| compound | space group | method | remark | result |
|---|---|---|---|---|
| Mo$_3$S$_5$Te | P3m1, No. 156 | r2SCAN+rVV10 | without LO-TO splitting | highest phonon wavenumber at q = 0 (without LO–TO splitting) 401 cm^-1 |
| ZrTi2S5Se | Cm | r2SCAN+rVV10 | - | calculated energy band gap 0.2 eV |
| Cd$_2$KRbAs$_2$ | P4mm, No. 99 | DFT (PBEsol) | - | lowest optical phonon frequency at Γ (imaginary shown as negative) 59.04 cm^-1; direction-averaged lattice contribution to the thermal conductivity at 300 K 1.676 W m⁻¹ K⁻¹; lattice contribution to the thermal conductivity normal to the c axis at 300 K 2.123 W m⁻¹ K⁻¹; lattice thermal conductivity in the c direction at 300 K 0.781 W m⁻¹ K⁻¹; direction-averaged lattice contribution to the thermal conductivity at 300 K with every element isotopically pure 1.682 W m⁻¹ K⁻¹ |
| AuBr (aurous bromide) | I4$_1$/amd, No. 141 | r2SCAN meta-GGA | - | directional harmonic mean hole mass ⟨1/m$_h$*⟩⁻¹ 0.568 m0 |
| GaPSiTe | P3m1 | HSEsol | - | calculated energy band gap 0.7 eV |
| SnPtRh$_2$ | P4/mmm, No. 123 | r2SCAN+SOC | - | calculated energy band gap 0.0 eV |
| TiNbZrN$_3$ | P$\bar{3}$m1, No. 164 | SevenNet-l3i5 (machine-learned potential) | - | lowest optical phonon frequency at Γ (imaginary shown as negative) 77.22 cm^-1 |
| Sr$_3$Ba$_3$Te$_2$Se$_4$ | C2, No. 5 | optB88-vdW | - | directional harmonic mean hole mass ⟨1/m$_h$*⟩⁻¹ 0.426 m0 |